DFT results

[transition-state theory on HSE06-D3(BJ)//r2SCAN+rVV10] a-Si₃N₄ with 4.3 NH₂/nm² and 4.3 NH/nm², bis(cyclopentadienyl)dihydridomolybdenum adsorbed on a full inhibitor layer of acetylacetone (enol) (bound by Hacac + NH2* → C5H7O2* + NH3; 3.4 per nm²), less one molecule per cell,, 1.16 nm² cell, gas at 10 Pa (remark: not checked against measurements; one patch of a glass that a learned potential made; the slab has a lower form; with estimated vibrations): log10(equilibrium coverage) of the molecularly adsorbed species at 250 °C, as a fraction of sites and with reactions neglected = -6.5
[r²SCAN] Cu interstitial in a-CaMgSi₂O₆, charge -1, Fermi level at mid-gap, mean over cells' lowest sites (remark: not checked against measurements; a learned potential made the glass): E_sol (ref. bulk Cu) = 3.39 eV, solution energy with a gas-phase Cu atom as reference = -0.51 eV
[B2GP-PLYP-D3(BJ)//ωB97X-D3(BJ)] gas-phase DEA reaction RhI(CO)₃ + e⁻ → Rh(CO)₃ + I⁻ (remark: not checked against measurements): thermochemical onset at 0 K = -0.16 eV
[PBE0-D3(BJ)//ωB97X-D3(BJ)] the gas-phase dissociative electron attachment e⁻ + RuOBr2 → RuBr2⁻ + O (remark: not checked against measurements; a ground state's spin is unsure): thermochemical onset at 0 K = 1.50 eV